First-principles data

- Ir in Fm-3m, randomly placed Mg atoms on Ir sites, 5.8 per 100 lattice sites: PBEsol closest Mg···Mg contact 2.76 Å, closest Mg···Ir contact 2.67 Å, closest Ir···Ir contact 2.65 Å
- cubic scandium trialuminide in Pm-3m, randomly distributed substitutional Mg on Al sites, Al-site fraction 4%, overall site fraction 2.9/100: PBEsol closest Mg···Mg contact 2.91 Å, closest Mg···Sc contact 2.91 Å, closest Mg···Al contact 2.87 Å, closest Sc···Sc contact 3.99 Å, closest Sc···Al contact 2.83 Å, closest Al···Al contact 2.84 Å